DFT results

## BaGa3Ru2 (space group Cmcm)
r2SCAN results
orbital-resolved DOS at EF for Ba 5d (eV⁻¹ per Ba atom): 0.42
orbital-resolved DOS at EF for Ru 4d (eV⁻¹ per Ru atom): 0.91
orbital-resolved DOS at EF for Ga 4s (eV⁻¹ per Ga atom): 0.022
orbital-resolved DOS at EF for Ga 4p (eV⁻¹ per Ga atom): 0.26